Calculations on Va_O (q = 0) (site 4 of 4) in ordered Mg0.625Zn0.375O (P2/m, No. 10) (32-atom cell) with MS0 yield a computed max. energy gap near E_F of 2.003 eV and a computed E_LUMO − E_HOMO of 2.003 eV.

Calculations on a neutral Se vacancy (site 1 of 2) in ZrSe2Br2 (P-1) (30-atom cell) with DD-r2SCANH yield a computed max. energy gap near E_F of 2.577 eV and a computed E_LUMO − E_HOMO of 2.577 eV.